LDA run on CoNiCu2 (P3m1), -0.8% biaxial strain in the (0001) plane finished: magnetic moment = 0.42 μB per atom
PBEsol run on LaFe4Sb12 (Im-3) finished: DOS within ~0.4 eV of EF = 0.357 states/eV per atom, spin polarization near the Fermi level = -33.11 %, largest atomic spin magnetic moment = 0.243 μB